Simulation summary

1. Rb6Si10O23 (Amm2): r²SCAN K0 40 GPa
2. Sc5Co2In4 (#55): r²SCAN K0 83 GPa
3. Ca4GdSe5 (#87): r²SCAN K0 57 GPa
4. LiRhAl3 (#63): r2SCAN+rVV10 K0 125 GPa
5. Hg3Te2Se (#44): r²SCAN K0 43 GPa
6. LiZn2GaS4 (#121): r²SCAN K0 63 GPa
7. Fe5Al8 (I-43m): r²SCAN K0 133 GPa
8. Ca3SbBO3 (#194): r²SCAN K0 67 GPa